DFT results

1. isolated slab with 8 metal-atom layers built from bulk P42/nmc ZrO₂ in the (100) orientation, indexed on a 3.6 × 3.6 × 5.2 Å cell, with 3 × (O added as a peroxide) on each face per 37 Å² cell: PBEsol on r2SCAN+rVV10 geometries (remark: not checked against measurements) bulk energy of the parent phase with respect to monoclinic P21/c bulk 78.7 meV per cation
2. slab model of the orthorhombic Pca21 HfO₂ (111) surface (free-standing, 3 cation layers), polar axis c, with 4 H2O taken up on each face per 45 Å² cell: r2SCAN+rVV10 (remark: not checked against measurements) bulk energy of the parent phase with respect to monoclinic P21/c bulk 44.8 meV per cation
3. slab model of the orthorhombic Pca21 Hf₀.₅Zr₀.₅O₂ (101) surface (free-standing, 6 cation layers), polar axis c, Hf and Zr in alternate planes, bare: LDA on r2SCAN+rVV10 geometries (remark: not checked against measurements) bulk energy of the parent phase with respect to monoclinic P21/c bulk 43.3 meV per cation, electron potential energy in vacuum outside the positive polar surface minus that outside the negative one -0.81 eV